Simulation summary

| formula | space group | case | theory | remark | result | experiment |
|---|---|---|---|---|---|---|
| tetragonal MoGeSi | I4mm | - | PET-OMat-S (machine-learned potential) | - | cell volume per atom 14.4 A^3/atom | - |
| Nb6BC3 | C2 | - | r2SCAN+D3(BJ) | - | DOS within ~0.4 eV of E_F 0.379 states/eV per atom | - |
| alpha-sodium disulfide | P-62m | Br_S (site 2 of 2), x_Br = 16.7% | DFT-PBE | - | unit-cell edge length a 7.617 Å; c-axis lattice parameter 5.710 Å; average distance from the dopant site to its nearest neighbor 2.855 Å; lattice volume change on a per-atom basis 4.569 % | - |
| cubic lead metasilicate | Pm-3m | - | MS2 | doubtful: it includes the strain energy of another functional's geometry | heat of formation -1.97 eV/atom | PbSiO3 (alamosite, P2/c): formation enthalpy = -2.3749 eV/atom |
| ZrTi7N4 | Amm2 | (010) surface, 7.0 Å film | PET-OMAD-S (machine-learned potential) | - | γ_surf 2.21 J/m2 | - |
| monoclinic Hf6C5 | C2/m | Cl_C (site 3 of 3), x_Cl = 6.67% | DFT-PBE | - | DOS within ~0.4 eV of E_F 0.283 states/eV per atom | - |
| L12 Pd3Pt | Pm-3m | - | DFT-PBE | - | cell volume per atom 15.3 A^3/atom | - |
| Ga4AlPAs4 | Cm | - | DFT-PBE | - | unit-cell edge length a 6.975 Å; cell length b 4.028 Å; c-axis lattice parameter 16.59 Å | - |
| Na6SbBi | P-6m2 | (11-20) surface, 8.1 Å film | PBE+D3 | - | calculated energy gap 0.00 eV | - |
| hexagonal Ta6AlSiC4 | P-6m2 | - | DFT-PBEsol | - | DOS within ~0.4 eV of E_F 0.319 states/eV per atom | - |
| (11-20)-oriented trigonal GaAlNAs surface | P3m1 | thickness t = 5.3 Å | PET-OMat-S (machine-learned potential) | - | γ_surf 0.30 J/m2 | - |
| TiMoS4 | P-6m2 | neutral S vacancy (next to 3 Mo), 24-atom cell | optB88-vdW | - | DOS within ~0.4 eV of E_F 0.320 states/eV per atom | - |